At the r2SCAN meta-GGA level, intermetallic Y$_3$Rh$_3$Ga (space group No. 63) shows a plasma energy ħω_p of 2.99 eV, a root mean square (RMS) electron velocity on the Fermi surface of 3.52 ×10⁵ m/s, a product of resistivity and mean free path of 21.3 ×10⁻¹⁶ Ω m², a minimum plasma frequency of 2.17 eV, a largest principal plasma frequency of 4.09 eV and a ρλ product along the best axis of 12.8 ×10⁻¹⁶ Ω m².
At the r2SCAN meta-GGA level, intermetallic Ag$_3$GaAl$_2$ (space group No. 11) shows a plasma energy ħω_p of 5.52 eV, a root mean square (RMS) electron velocity on the Fermi surface of 8.64 ×10⁵ m/s, a product of resistivity and mean free path of 15.0 ×10⁻¹⁶ Ω m², a minimum plasma frequency of 5.01 eV, a largest principal plasma frequency of 6.15 eV and a ρλ product along the best axis of 12.3 ×10⁻¹⁶ Ω m².
At the r2SCAN meta-GGA level, La$_3$Mg$_2$Ge$_4$ (lanthanum magnesium germanide) (space group No. 12) shows a plasma energy ħω_p of 2.36 eV, a root mean square (RMS) electron velocity on the Fermi surface of 4.36 ×10⁵ m/s, a product of resistivity and mean free path of 41.3 ×10⁻¹⁶ Ω m², a minimum plasma frequency of 1.60 eV, a largest principal plasma frequency of 3.14 eV and a ρλ product along the best axis of 28.2 ×10⁻¹⁶ Ω m².
According to r2SCAN meta-GGA, Y6Ge2SbS3 (space group C2/m) has a plasma energy ħω_p of 3.11 eV, a root mean square (RMS) electron velocity on the Fermi surface of 7.04 ×10⁵ m/s, a product of resistivity and mean free path of 36.9 ×10⁻¹⁶ Ω m², a minimum plasma frequency of 2.64 eV, a largest principal plasma frequency of 3.45 eV and a ρλ product along the best axis of 31.2 ×10⁻¹⁶ Ω m².
At the r2SCAN meta-GGA level, MnFeCo2 (space group P4/mmm) shows a plasma energy ħω_p of 4.30 eV, a root mean square (RMS) electron velocity on the Fermi surface of 4.14 ×10⁵ m/s, a product of resistivity and mean free path of 14.3 ×10⁻¹⁶ Ω m², a minimum plasma frequency of 4.28 eV, a largest principal plasma frequency of 4.35 eV and a ρλ product along the best axis of 14.1 ×10⁻¹⁶ Ω m².
According to r2SCAN meta-GGA, Ta$_5$SnB$_2$ (tantalum tin boride) (space group No. 140) has a plasma energy ħω_p of 3.25 eV, a root mean square (RMS) electron velocity on the Fermi surface of 4.35 ×10⁵ m/s, a product of resistivity and mean free path of 21.2 ×10⁻¹⁶ Ω m², a minimum plasma frequency of 3.16 eV, a largest principal plasma frequency of 3.41 eV and a ρλ product along the best axis of 20.3 ×10⁻¹⁶ Ω m².
At the r2SCAN meta-GGA level, intermetallic La$_5$Pt$_6$In$_{11}$ (space group No. 65) shows a plasma energy ħω_p of 2.29 eV, a root mean square (RMS) electron velocity on the Fermi surface of 4.49 ×10⁵ m/s, a product of resistivity and mean free path of 45.8 ×10⁻¹⁶ Ω m², a minimum plasma frequency of 1.36 eV, a largest principal plasma frequency of 3.38 eV and a ρλ product along the best axis of 24.0 ×10⁻¹⁶ Ω m².
At the r2SCAN meta-GGA level, SrRhV2O8 (space group P-3m1) shows a plasma energy ħω_p of 1.00 eV, a root mean square (RMS) electron velocity on the Fermi surface of 1.15 ×10⁵ m/s, a product of resistivity and mean free path of 85.4 ×10⁻¹⁶ Ω m², a minimum plasma frequency of 0.39 eV, a largest principal plasma frequency of 1.19 eV and a ρλ product along the best axis of 61.2 ×10⁻¹⁶ Ω m².
At the r2SCAN meta-GGA level, intermetallic MgMnPd$_{14}$ (space group No. 123) shows a plasma energy ħω_p of 4.80 eV, a root mean square (RMS) electron velocity on the Fermi surface of 3.64 ×10⁵ m/s, a product of resistivity and mean free path of 9.61 ×10⁻¹⁶ Ω m², a minimum plasma frequency of 4.24 eV, a largest principal plasma frequency of 5.06 eV and a ρλ product along the best axis of 8.84 ×10⁻¹⁶ Ω m².
At the r2SCAN meta-GGA level, V2Co2Rh (space group P4/mbm) shows a plasma energy ħω_p of 3.20 eV, a root mean square (RMS) electron velocity on the Fermi surface of 2.72 ×10⁵ m/s, a product of resistivity and mean free path of 14.2 ×10⁻¹⁶ Ω m², a minimum plasma frequency of 2.53 eV, a largest principal plasma frequency of 4.22 eV and a ρλ product along the best axis of 8.88 ×10⁻¹⁶ Ω m².
At the r2SCAN+rVV10 level, TiTe3 (space group Cmcm) shows a plasma energy ħω_p of 3.53 eV, a root mean square (RMS) electron velocity on the Fermi surface of 6.71 ×10⁵ m/s, a product of resistivity and mean free path of 29.5 ×10⁻¹⁶ Ω m², a minimum plasma frequency of 0.73 eV, a largest principal plasma frequency of 5.46 eV and a ρλ product along the best axis of 14.3 ×10⁻¹⁶ Ω m².
According to r2SCAN meta-GGA, Ta$_4$NiSi (tantalum nickel silicide) (space group No. 97) has a plasma energy ħω_p of 1.95 eV, a root mean square (RMS) electron velocity on the Fermi surface of 2.28 ×10⁵ m/s, a product of resistivity and mean free path of 33.1 ×10⁻¹⁶ Ω m², a minimum plasma frequency of 1.78 eV, a largest principal plasma frequency of 2.24 eV and a ρλ product along the best axis of 24.9 ×10⁻¹⁶ Ω m².
At the r2SCAN meta-GGA level, CaScAu2Si2 (space group P-6m2) shows a plasma energy ħω_p of 3.98 eV, a root mean square (RMS) electron velocity on the Fermi surface of 5.06 ×10⁵ m/s, a product of resistivity and mean free path of 17.1 ×10⁻¹⁶ Ω m², a minimum plasma frequency of 3.79 eV, a largest principal plasma frequency of 4.35 eV and a ρλ product along the best axis of 13.0 ×10⁻¹⁶ Ω m².
According to r2SCAN meta-GGA, NiRh3B2 (space group C2/m) has a plasma energy ħω_p of 4.43 eV, a root mean square (RMS) electron velocity on the Fermi surface of 3.82 ×10⁵ m/s, a product of resistivity and mean free path of 10.4 ×10⁻¹⁶ Ω m², a minimum plasma frequency of 4.00 eV, a largest principal plasma frequency of 4.90 eV and a ρλ product along the best axis of 8.83 ×10⁻¹⁶ Ω m².
According to r2SCAN meta-GGA, TaRu3 (space group Imm2) has a plasma energy ħω_p of 5.77 eV, a root mean square (RMS) electron velocity on the Fermi surface of 5.58 ×10⁵ m/s, a product of resistivity and mean free path of 8.71 ×10⁻¹⁶ Ω m², a minimum plasma frequency of 4.07 eV, a largest principal plasma frequency of 7.14 eV and a ρλ product along the best axis of 5.84 ×10⁻¹⁶ Ω m².
At the r2SCAN meta-GGA level, intermetallic HfZr$_3$Rh$_2$ (space group No. 99) shows a plasma energy ħω_p of 3.89 eV, a root mean square (RMS) electron velocity on the Fermi surface of 3.95 ×10⁵ m/s, a product of resistivity and mean free path of 13.9 ×10⁻¹⁶ Ω m², a minimum plasma frequency of 3.35 eV, a largest principal plasma frequency of 4.13 eV and a ρλ product along the best axis of 12.4 ×10⁻¹⁶ Ω m².
According to r2SCAN meta-GGA, intermetallic Zr$_2$Co$_3$Sn$_2$ (space group No. 160) has a plasma energy ħω_p of 1.96 eV, a root mean square (RMS) electron velocity on the Fermi surface of 1.94 ×10⁵ m/s, a product of resistivity and mean free path of 27.3 ×10⁻¹⁶ Ω m², a minimum plasma frequency of 1.83 eV, a largest principal plasma frequency of 2.02 eV and a ρλ product along the best axis of 25.8 ×10⁻¹⁶ Ω m².
At the r2SCAN meta-GGA level, FeNi9In2 (space group P4/mmm) shows a plasma energy ħω_p of 4.25 eV, a root mean square (RMS) electron velocity on the Fermi surface of 4.05 ×10⁵ m/s, a product of resistivity and mean free path of 14.2 ×10⁻¹⁶ Ω m², a minimum plasma frequency of 3.87 eV, a largest principal plasma frequency of 4.43 eV and a ρλ product along the best axis of 13.1 ×10⁻¹⁶ Ω m².
According to r2SCAN meta-GGA, Er2ReB6 (space group Pbam) has a plasma energy ħω_p of 2.37 eV, a root mean square (RMS) electron velocity on the Fermi surface of 3.56 ×10⁵ m/s, a product of resistivity and mean free path of 34.2 ×10⁻¹⁶ Ω m², a minimum plasma frequency of 1.31 eV, a largest principal plasma frequency of 3.42 eV and a ρλ product along the best axis of 16.5 ×10⁻¹⁶ Ω m².
At the r2SCAN meta-GGA level, LaSc5Zn4 (space group P4/mmm) shows a plasma energy ħω_p of 3.52 eV, a root mean square (RMS) electron velocity on the Fermi surface of 3.30 ×10⁵ m/s, a product of resistivity and mean free path of 14.6 ×10⁻¹⁶ Ω m², a minimum plasma frequency of 1.98 eV, a largest principal plasma frequency of 4.07 eV and a ρλ product along the best axis of 11.3 ×10⁻¹⁶ Ω m².
According to r2SCAN meta-GGA, Rh$_4$GaGe$_3$ (rhodium gallium germanide) (space group No. 146) has a plasma energy ħω_p of 2.94 eV, a root mean square (RMS) electron velocity on the Fermi surface of 2.77 ×10⁵ m/s, a product of resistivity and mean free path of 16.6 ×10⁻¹⁶ Ω m², a minimum plasma frequency of 2.92 eV, a largest principal plasma frequency of 2.96 eV and a ρλ product along the best axis of 16.2 ×10⁻¹⁶ Ω m².
At the r2SCAN meta-GGA level, NdPt$_2$Ge$_2$ (neodymium platinum germanide) (space group No. 129) shows a plasma energy ħω_p of 4.71 eV, a root mean square (RMS) electron velocity on the Fermi surface of 5.74 ×10⁵ m/s, a product of resistivity and mean free path of 13.5 ×10⁻¹⁶ Ω m², a minimum plasma frequency of 2.63 eV, a largest principal plasma frequency of 5.46 eV and a ρλ product along the best axis of 10.2 ×10⁻¹⁶ Ω m².
At the r2SCAN meta-GGA level, LaIrGe (lanthanum iridium germanide) (space group No. 194) shows a plasma energy ħω_p of 4.05 eV, a root mean square (RMS) electron velocity on the Fermi surface of 4.44 ×10⁵ m/s, a product of resistivity and mean free path of 14.9 ×10⁻¹⁶ Ω m², a minimum plasma frequency of 3.36 eV, a largest principal plasma frequency of 4.36 eV and a ρλ product along the best axis of 14.2 ×10⁻¹⁶ Ω m².
At the r2SCAN meta-GGA level, MgIrAl (space group P-62m) shows a plasma energy ħω_p of 4.70 eV, a root mean square (RMS) electron velocity on the Fermi surface of 6.71 ×10⁵ m/s, a product of resistivity and mean free path of 15.8 ×10⁻¹⁶ Ω m², a minimum plasma frequency of 4.51 eV, a largest principal plasma frequency of 5.06 eV and a ρλ product along the best axis of 12.6 ×10⁻¹⁶ Ω m².